## bare W(110), ordered monolayer of the phosphonic acid C6H7O3P (R-PO(OH)2 → RPO3* + H2, R = phenyl), 4.04 molecules per nm², 2 per cell
rev-vdW-DF2 results
remark: this kind of calculation missed its lab check
film thickness from the topmost atom of the uncoated substrate to the topmost atom of the monolayer, ignoring hydrogen: 7.2 Å

## bare (111) surface of Cu2O, ordered monolayer of the sulfonic acid C10H5F17O3S (R-SO3H → RSO3* + H*, R = 1H,1H,2H,2H-perfluorodecyl, H* on a surface anion), 2-molecule cell, 2.15 molecules/nm²
rev-vdW-DF2 results
remark: this kind of calculation missed its lab check; a non-stoichiometric surface may be more stable; includes a rearrangement of the surface
film thickness from the topmost atom of the uncoated substrate to the topmost atom of the monolayer, ignoring hydrogen: 10.2 Å

## pristine (110) facet of Mo, ordered monolayer of the carboxylic acid C12H24O2 (R-COOH → RCOO* + ½ H2, R = undecyl), 1-molecule cell, 3.58 molecules/nm²
rev-vdW-DF2 results
remark: this kind of calculation missed its lab check; a carboxylate has bent over, and binds through its carbon too
film thickness from the topmost atom of the uncoated substrate to the topmost atom of the monolayer, ignoring hydrogen: 11.2 Å

## bare Cu(111), ordered monolayer of the phosphonic acid C12H27O3P (R-PO(OH)2 → RPO3H* + ½ H2, R = dodecyl), 4.55 molecules per nm², 1 per cell
rev-vdW-DF2 results
remark: this kind of calculation missed its lab check
film thickness from the topmost atom of the uncoated substrate to the topmost atom of the monolayer, ignoring hydrogen: 14.9 Å

## bare (-111) surface of the monoclinic polymorph of HfO2, ordered monolayer of the alcohol C12H26O (R-OH → RO* + H*, R = dodecyl, H* on a surface anion), 2-molecule cell, 4.58 molecules/nm²
rev-vdW-DF2 results
remark: this kind of calculation missed its lab check; protons moved, so the layer isn't quite the equation's product
film thickness from the topmost atom of the uncoated substrate to the topmost atom of the monolayer, ignoring hydrogen: 12.5 Å

## bare (100) surface of TiN, ordered monolayer of the carboxylic acid C9H18O2 (R-COOH → RCOO* + ½ H2, R = octyl), 1-molecule cell, 3.74 molecules/nm²
rev-vdW-DF2 results
remark: this kind of calculation missed its lab check
film thickness from the topmost atom of the uncoated substrate to the topmost atom of the monolayer, ignoring hydrogen: 9.5 Å

## bare (-111) surface of the monoclinic polymorph of ZrO2, ordered monolayer of the thiol C18H38S (R-SH → RS* + H*, R = octadecyl, H* on a surface anion), 1-molecule cell, 2.25 molecules/nm²
rev-vdW-DF2 results
remark: this kind of calculation missed its lab check
film thickness from the topmost atom of the uncoated substrate to the topmost atom of the monolayer, ignoring hydrogen: 10.5 Å

## clean TiO2 anatase (101), ordered monolayer of the carboxylic acid C5H10O2 (R-COOH → RCOO* + H*, R = butyl, H* on a surface anion), 2-molecule cell, 5.17 molecules/nm²
rev-vdW-DF2 results
remark: this kind of calculation missed its lab check; protons moved, so the layer isn't quite the equation's product
film thickness from the topmost atom of the uncoated substrate to the topmost atom of the monolayer, ignoring hydrogen: 7.1 Å

## hydroxylated α-quartz SiO2(0001) (9.7 geminal silanols/nm²), ordered monolayer of the aminosilane C8H21NSi (O-H* + R-SiMe2(NMe2) → O-SiMe2R* + HNMe2, R = butyl), 2-molecule cell, 2.44 molecules/nm²
rev-vdW-DF2 results
remark: this kind of calculation missed its lab check
film thickness from the topmost atom of the uncoated substrate to the topmost atom of the monolayer, ignoring hydrogen: 5.7 Å

## bare Ru(0001), ordered monolayer of the phosphonic acid C12H24F3O3P (R-PO(OH)2 → RPO3H* + ½ H2, R = 12,12,12-trifluorododecyl), 3.17 molecules per nm², 1 per cell
rev-vdW-DF2 results
remark: this kind of calculation missed its lab check
film thickness from the topmost atom of the uncoated substrate to the topmost atom of the monolayer, ignoring hydrogen: 13.7 Å

## H/Ge(100)-(2×1) (1 H on each dimer atom), ordered monolayer of the alkene C6H12 (Ge-H* + R-CH=CH2 → Ge-CH2CH2R*, R = butyl), 1-molecule cell, 3.13 molecules/nm²
rev-vdW-DF2 results
remark: this kind of calculation missed its lab check
film thickness from the topmost atom of the uncoated substrate to the topmost atom of the monolayer, ignoring hydrogen: 5.3 Å

## H/Si(100)-(2×1) (1 H on each dimer atom), ordered monolayer of the alkyne C12H5F17 (Si-H* + R-C≡CH → Si-CH=CHR*, R = 1H,1H,2H,2H-perfluorodecyl), 2-molecule cell, 2.26 molecules/nm²
rev-vdW-DF2 results
remark: this kind of calculation missed its lab check
film thickness from the topmost atom of the uncoated substrate to the topmost atom of the monolayer, ignoring hydrogen: 11.5 Å

## pristine (111) facet of Au, ordered monolayer of the alkyne C20H38 (R-C≡CH → RCC* + ½ H2, R = octadecyl), 2-molecule cell, 5.49 molecules/nm²
rev-vdW-DF2 results
remark: this kind of calculation missed its lab check; without the herringbone reconstruction
film thickness from the topmost atom of the uncoated substrate to the topmost atom of the monolayer, ignoring hydrogen: 24.2 Å

## pristine (111) facet of Ag, ordered monolayer of the thiol C11H24S (R-SH → RS* + ½ H2, R = undecyl), 1-molecule cell, 4.63 molecules/nm²
rev-vdW-DF2 results
remark: this kind of calculation missed its lab check; without the metal adatoms that real thiolates bind
film thickness from the topmost atom of the uncoated substrate to the topmost atom of the monolayer, ignoring hydrogen: 13.1 Å

## bare monoclinic WO3(001), ordered monolayer of the phosphonic acid C2H7O3P (R-PO(OH)2 → RPO3H* + H*, R = ethyl, H* on a surface anion), 3.69 molecules per nm², 2 per cell
rev-vdW-DF2 results
remark: this kind of calculation missed its lab check; protons moved, so the layer isn't quite the equation's product
film thickness from the topmost atom of the uncoated substrate to the topmost atom of the monolayer, ignoring hydrogen: 2.9 Å

## bare α-Al2O3(0001), ordered monolayer of the sulfonic acid C6H6O3S (R-SO3H → RSO3* + H*, R = phenyl, H* on a surface anion), 2.56 molecules per nm², 1 per cell
rev-vdW-DF2 results
remark: this kind of calculation missed its lab check
film thickness from the topmost atom of the uncoated substrate to the topmost atom of the monolayer, ignoring hydrogen: 4.5 Å

## pristine (0001) facet of Co, ordered monolayer of the thiol C8H18S (R-SH → RS* + ½ H2, R = octyl), 1-molecule cell, 4.76 molecules/nm²
rev-vdW-DF2 results
remark: this kind of calculation missed its lab check
film thickness from the topmost atom of the uncoated substrate to the topmost atom of the monolayer, ignoring hydrogen: 10.1 Å

## (0001) surface of β-Si3N4 with OH and NH coverages of 6.0 and 6.0 nm⁻², ordered monolayer of the aminosilane C10H17NSi (O-H* + R-SiMe2(NMe2) → O-SiMe2R* + HNMe2, R = phenyl), 1-molecule cell, 2 molecules/nm²
rev-vdW-DF2 results
remark: this kind of calculation missed its lab check
film thickness from the topmost atom of the uncoated substrate to the topmost atom of the monolayer, ignoring hydrogen: 4.0 Å

## pristine (111) facet of Pt, ordered monolayer of the thiol C4H10S (R-SH → RS* + ½ H2, R = butyl), 1-molecule cell, 3.75 molecules/nm²
rev-vdW-DF2 results
remark: this kind of calculation missed its lab check
film thickness from the topmost atom of the uncoated substrate to the topmost atom of the monolayer, ignoring hydrogen: 5.3 Å